Computed values

TiN(111) with a full layer of F in place of the next N layer, with adsorbed O2, molecularly adsorbed at 1.08 per nm² | vdW-DF2 (remark: an idealized termination; a bond of the surface opens) | shortest bond from adsorbate O to surface Ti 2.06 Å